{"compound": "β-Ga2O3 (C2/m) with Ta on 8.33% of the Ga sites (3.2×10²¹ cm⁻³)", "system": "periodic array of neutral dopants, site beside 6 O, at the undoped r2SCAN lattice, no spin-orbit coupling", "method": "r2SCAN meta-GGA", "remark": "not checked against measurements; dopant states pin the Fermi level, so the carrier count is an estimate", "mean energy of the minority-spin Ta d level in the conduction band (above the valence band edge) [eV]": 5.66, "bottom of the minority-spin Ta d level in the conduction band (above the valence band edge) [eV]": 5.28, "top of the minority-spin Ta d level in the conduction band (above the valence band edge) [eV]": 6.17, "occupancy f of the Ta-d level in the CB (minority spin) [%]": 0.0, "share on Ta of the minority-spin Ta d level in the conduction band [%]": 68}